Simulation summary

When CsGe4Nb16Te16 [P4/m] is calculated with GGA-PBEsol, the modulus of rigidity (G) is 12 GPa and the E is 30 GPa.
We ran r²SCAN+U on the copper hafnium tantalum oxide Cu3HfTa3O11 [C2/c] and found that its modulus of rigidity (G) is 47 GPa and its E is 129 GPa.
We ran r²SCAN+U on the calcium vanadium tungsten oxide Ca2VWO6 [P2_1/c] and found that its modulus of rigidity (G) is 87 GPa and its E is 221 GPa.
We ran r2SCAN meta-GGA on ordered Li2Hf0.75Ti0.25N2 [P-1] and found that its modulus of rigidity (G) is 122 GPa and its E is 279 GPa.
When bismuth dioxide [P2/c] is calculated with r2SCAN meta-GGA, the modulus of rigidity (G) is 49 GPa and the E is 127 GPa.
We ran r2SCAN meta-GGA on the tungsten germanide WGe [P2_13] and found that its modulus of rigidity (G) is 124 GPa and its E is 315 GPa.
When the strontium yttrium germanide SrYGe [I4/mmm] is calculated with r2SCAN meta-GGA, the modulus of rigidity (G) is 33 GPa and the E is 79 GPa.
We ran r2SCAN meta-GGA on the scandium nickel arsenide Sc2NiAs [Cmcm] and found that its modulus of rigidity (G) is 38 GPa and its E is 98 GPa.
When the lanthanum nickel oxide LaNiO3 [P6_3/mmc] is calculated with r2SCAN meta-GGA, the modulus of rigidity (G) is 86 GPa and the E is 223 GPa.
We ran r2SCAN meta-GGA on HfP2S6 [R3] and found that its modulus of rigidity (G) is 10 GPa and its E is 25 GPa.
When Sn2Cd3TeI4Br4 [P-3m1] is calculated with r²SCAN+rVV10, the modulus of rigidity (G) is 9 GPa and the E is 25 GPa.
We ran r²SCAN+U on Mn3Nb8O16 [Pmna] and found that its modulus of rigidity (G) is 61 GPa and its E is 159 GPa.